Computed values

formula & case & functional & remark & result \\
\hline
oxygen interstitial near the heterointerface of an amorphous La$_2$O$_3$ film on amorphous SiO$_2$ & interface 2, 4.8 Å into a-SiO$_2$, charge 0: bonded to 1 O + 1 Si, charge -2: bonded to 2 Si & r²SCAN & one site in one model; one charge is only metastable; includes a wider rearrangement of the stack; the defect moves or rebonds away from this site; not converged with the cell's size; its depth differs with its charge; the same calculation in HSE06 missed its lab check & defect level (0/-2) above E$_V$ of a-La$_2$O$_3$ -0.11 eV; defect level (-1/-2) above E$_V$ of a-La$_2$O$_3$ -1.08 eV \\
V_O near the a-La$_2$O$_3$/a-HfO$_2$ interface & site with 1 Hf and 3 La neighbors in amorphous La$_2$O$_3$, 0.5 Å away from interface 1 & TASK & one site in one model; a lower structure may be missing; the same calculation in HSE06 missed its lab check & defect level (+2/+1) above E$_V$ of a-La$_2$O$_3$ 3.05 eV \\